Calculations on Sc6CP2S3 [C2/m] with r2SCAN meta-GGA (remark: metallic, and in good metals electrons carry most of the heat) yield a B/G ratio of 1.38, a P-wave velocity VP of 7.70 km s⁻¹, a shear sound velocity of 4.67 km s⁻¹, a mean sound velocity vm of 5.16 km s⁻¹, a Debye temperature θD of 594 K and a lower limit of lattice thermal conductivity of 1.4 W/m-K.
With r2SCAN meta-GGA, we obtain for Ru5Ta3B2 [P4/mbm] (remark: metallic, and in good metals electrons carry most of the heat) a B/G ratio of 1.76, a P-wave velocity VP of 6.32 km s⁻¹, a shear sound velocity of 3.59 km s⁻¹, a mean sound velocity vm of 3.99 km s⁻¹, a Debye temperature θD of 502 K and a lower limit of lattice thermal conductivity of 1.3 W/m-K.
With r2SCAN meta-GGA, we obtain for In5Pd6Hf [Cmmm] (remark: metallic, and in good metals electrons carry most of the heat) a B/G ratio of 3.81, a P-wave velocity VP of 4.06 km s⁻¹, a shear sound velocity of 1.79 km s⁻¹, a mean sound velocity vm of 2.02 km s⁻¹, a Debye temperature θD of 232 K and a lower limit of lattice thermal conductivity of 0.63 W/m-K.
With r2SCAN meta-GGA, we obtain for La2Pd4GaSi3 [P-4m2] (remark: metallic, and in good metals electrons carry most of the heat) a B/G ratio of 2.89, a P-wave velocity VP of 4.88 km s⁻¹, a shear sound velocity of 2.38 km s⁻¹, a mean sound velocity vm of 2.67 km s⁻¹, a Debye temperature θD of 300 K and a lower limit of lattice thermal conductivity of 0.76 W/m-K.
Calculations on AlPt4Y2Si3 [P-4m2] with r2SCAN meta-GGA (remark: metallic, and in good metals electrons carry most of the heat) yield a B/G ratio of 3.94, a P-wave velocity VP of 4.59 km s⁻¹, a shear sound velocity of 2.00 km s⁻¹, a mean sound velocity vm of 2.26 km s⁻¹, a Debye temperature θD of 260 K and a lower limit of lattice thermal conductivity of 0.71 W/m-K.
With r2SCAN meta-GGA, we obtain for Pt2Ge3 [Pnma] (remark: metallic, and in good metals electrons carry most of the heat) a B/G ratio of 2.10, a P-wave velocity VP of 4.38 km s⁻¹, a shear sound velocity of 2.37 km s⁻¹, a mean sound velocity vm of 2.64 km s⁻¹, a Debye temperature θD of 302 K and a lower limit of lattice thermal conductivity of 0.75 W/m-K.
Calculations on PtMoTi2 [Fm-3m] with r2SCAN meta-GGA (remark: metallic, and in good metals electrons carry most of the heat) yield a B/G ratio of 2.16, a P-wave velocity VP of 5.66 km s⁻¹, a shear sound velocity of 3.03 km s⁻¹, a mean sound velocity vm of 3.38 km s⁻¹, a Debye temperature θD of 405 K and a lower limit of lattice thermal conductivity of 1.1 W/m-K.
With r2SCAN+U, we obtain for Ba2NiO6H6 [P2_1/c] a B/G ratio of 2.34, a P-wave velocity VP of 3.88 km s⁻¹, a shear sound velocity of 2.03 km s⁻¹, a mean sound velocity vm of 2.27 km s⁻¹, a Debye temperature θD of 308 K and a lower limit of lattice thermal conductivity of 0.92 W/m-K.